Simulation summary

zinc-blende ZnTe, Sn substituting for Zn (SnZn), total spin moment of 1 μB in the +1 charge state and 0 μB in the 0 charge state / r2SCAN / mass-weighted lattice relaxation ΔQ between the +1 and 0 charge states 3.26 amu^½ Å / largest atomic displacement between the +1 and 0 charge states 0.13 Å